Calculated properties

[mTASK] intermetallic Rh2Al5 (space group P63/mmc, No. 194), platinum replacing rhodium (Pt_Rh) (9-fold site), substituted fraction x = 1/8: density of states within about 0.4 eV of the Fermi level = 0.192 states/eV per atom
[DFT (r2SCAN)] titanium rhodium carbide Ti2RhC (space group R-3m, No. 166), (11-20) surface, 7.4 Å thick film: work function = 3.49 eV